Crystal, Symmetry, System, Theory, Remark, Result
NaFeO6I, P312, "(11-20) slab, 7.5 Å film", HISS, -, computed band gap E_g 0.45 eV
Sc4CS3, I4/mmm, "(100) slab, 7.6 Å film", r2SCAN, -, work function 2.81 eV
BaPt2As2, I4/mmm, "(100) slab, 4.5 Å film", LDA, doubtful: it includes the strain energy of another functional's geometry, surface energy σ 1.18 J m-2
Na2MgSnSe4, I-4, "(100) slab, 13.8 Å film", HSE06, -, computed band gap E_g 2.61 eV
ScNbSi, P4/nmm, "(100) slab, 9.6 Å film", HSE06, -, electronic density of states near the Fermi level (within about 0.2 eV) 0.612 states/eV per atom
KPtO6I, P312, "(11-20) slab, 10.4 Å film", r2SCAN+D3(BJ)-ATM, -, ionisation energy 6.55 eV
BeGeN2, -, "(110)-cut slab, about 7 Å thick (on the ordered crystal's own axes), with Cd for the outermost Be", PBEsol, -, computed band gap E_g 0.43 eV
ScO2, C2/m, -, HSE06, -, volume per atom 10.5 Å^3/atom
Ba4N2HBr, R-3m, "(11-20) surface, 10.0 Å film", LDA, doubtful: it includes the strain energy of another functional's geometry, surface energy σ 0.79 J m-2
β-Cr2N, P-31m, -, OFR2, -, electronic density of states near the Fermi level (within about 0.4 eV) 1.081 states/eV per atom
TaRu2In, Fm-3m, -, PBEsol, -, electronic density of states near the Fermi level (within about 0.2 eV) 0.155 states/eV per atom; average Fermi velocity 2.757 10⁵ m/s
AgAu3In4O8, R-3m, -, OFR2, doubtful: the gap is so narrow that the bands may be inverted, CBM effective mass 0.76 m_e
Li3Ba2NbN4, C2/c, "(001) slab, 9.6 Å film", HSE06, -, computed E_g^dir 2.350 eV
L12 PdCu3, -, "palladium-site magnesium (Mg_Pd), 1 in 8", r2SCAN, -, ΔE_sub 0.13 eV
TiPd2Sn, -, "(100)-cut slab, about 8 Å thick ({110} on the underlying tetragonal axes), with Rh for the outermost Pd", PBEsol, -, electronic density of states near the Fermi level (within about 0.2 eV) 0.880 states/eV per atom; spin polarization near the Fermi level 25.60 %; largest local spin magnetic moment μ_spin 0.685 Bohr magnetons
Ba6Ag5Ga, C2/m, "neutral silver-site vacancy (V_Ag) (site 1 of 3), 24-atom cell", HSE06, -, electronic density of states near the Fermi level (within about 0.4 eV) 0.710 states/eV per atom